Crystal	Case	Theory	Remark	O 1s BE (vs. E_vac of the adsorbate-free surface, one-point calibration to experiment) [eV]	O 1s chemical shift referenced to the substrate's own O 1s line [eV]
(101) surface of α-cristobalite SiO2 with a single-silanol density of 4.9 nm⁻²	surface O atom (bonded to H and Si, and to Hf of the adsorbate; donating an H bond to O; 0.1 Å above the adsorbate-free surface's top heavy atom) beside the adsorbed product of the step O-Hf(NEtMe)3* + glycol → O-Hf(NEtMe)2(OCH2CH2OH)* + HNEtMe (earlier: Hf(NEtMe)4 binds at O-H and loses NEtMe as HNEtMe), coverage 0.61 per nm²	HSE06 ΔSCF on r2SCAN+rVV10 geometries	its lab check passed, but had no case like this; the product may have lower forms	538.68	0.73